First-principles data

## Ba2CuO3 (Immm, #71)
r2SCAN+U results
mean atomic volume: 17.1 Å³ per atom

## indium monotelluride-II(210) surface
r2SCAN+rVV10 results
work function φ: 4.44 eV

## GaAs/Zn0.8125Mg0.1875S0.1875Se0.8125 heterojunction on a (110) GaAs substrate
HSE06 + spin-orbit coupling results
valence-band offset (GaAs minus Zn0.8125Mg0.1875S0.1875Se0.8125): 1.21 eV
calculated bandgap of GaAs: 1.30 eV
calculated bandgap of Zn0.8125Mg0.1875S0.1875Se0.8125: 2.61 eV

## monoclinic YNbO4(010)/triclinic HfZrO4(001) [baddeleyite (001)] heterojunction
r2SCAN+rVV10 with HSE06 band edges results
valence-band offset (YNbO4 minus HfZrO4): -0.392 eV
conduction-band offset (YNbO4 minus HfZrO4): -0.577 eV